[r2SCAN meta-GGA] Y2NiRh2Si3 in #38: electric field gradient (EFG) V_zz at nickel nuclei = 4.36 ×10²¹ V/m², Ni-site field-gradient asymmetry parameter = 0.87, magnitude of C_Q(Ni) = 17.1 MHz, highest zero-field quadrupole resonance frequency of the Ni nuclei = 9.55 MHz
[r2SCAN+U] AgNiIrF6 in #163: electric field gradient (EFG) V_zz at silver nuclei = -2.81 ×10²¹ V/m², Ag-site field-gradient asymmetry parameter = 0.00, electric field gradient (EFG) V_zz at nickel nuclei = 0.51 ×10²¹ V/m², Ni-site field-gradient asymmetry parameter = 0.00, magnitude of C_Q(Ni) = 1.98 MHz, highest zero-field quadrupole resonance frequency of the Ni nuclei = 0.992 MHz
[r2SCAN+rVV10] MoSbOF9 in #14: electric field gradient (EFG) V_zz at molybdenum nuclei = -11.9 ×10²¹ V/m², Mo-site field-gradient asymmetry parameter = 0.95, magnitude of C_Q(Mo) = 6.35 MHz, highest zero-field quadrupole resonance frequency of the Mo nuclei = 1.69 MHz, electric field gradient (EFG) V_zz at antimony nuclei = 21.9 ×10²¹ V/m², Sb-site field-gradient asymmetry parameter = 0.03
[r2SCAN+rVV10] Ca2(O2)Br3 in C2/m: electric field gradient (EFG) V_zz at calcium nuclei = 2.94 ×10²¹ V/m², Ca-site field-gradient asymmetry parameter = 0.73, magnitude of C_Q(Ca) = 2.90 MHz, highest zero-field quadrupole resonance frequency of the Ca nuclei = 0.587 MHz, electric field gradient (EFG) V_zz at oxygen nuclei = 22.1 ×10²¹ V/m², O-site field-gradient asymmetry parameter = 0.92
[r2SCAN meta-GGA] Pt8Ge2B in #12: electric field gradient (EFG) V_zz at germanium nuclei = 10.3 ×10²¹ V/m², Ge-site field-gradient asymmetry parameter = 0.70, magnitude of C_Q(Ge) = 48.6 MHz, highest zero-field quadrupole resonance frequency of the Ge nuclei = 7.77 MHz, electric field gradient (EFG) V_zz at boron nuclei = -1.12 ×10²¹ V/m², B-site field-gradient asymmetry parameter = 0.84
[r2SCAN+U] Na6TiCl8 in #166: electric field gradient (EFG) V_zz at titanium nuclei = 4.68 ×10²¹ V/m², Ti-site field-gradient asymmetry parameter = 0.00, magnitude of C_Q(Ti) = 28.0 MHz, highest zero-field quadrupole resonance frequency of the Ti nuclei = 5.99 MHz
[r2SCAN meta-GGA] Y4AgZnAl2 in #166: electric field gradient (EFG) V_zz at aluminum nuclei = -0.05 ×10²¹ V/m², Al-site field-gradient asymmetry parameter = 0.00, magnitude of C_Q(Al) = 0.186 MHz, highest zero-field quadrupole resonance frequency of the Al nuclei = 0.056 MHz
[r2SCAN+rVV10] Li2CeSnCl8 in #2: electric field gradient (EFG) V_zz at lithium nuclei = 0.075 ×10²¹ V/m², Li-site field-gradient asymmetry parameter = 0.52, magnitude of C_Q(Li) = 0.073 MHz, highest zero-field quadrupole resonance frequency of the Li nuclei = 0.038 MHz, electric field gradient (EFG) V_zz at tin nuclei = -8.07 ×10²¹ V/m², Sn-site field-gradient asymmetry parameter = 0.81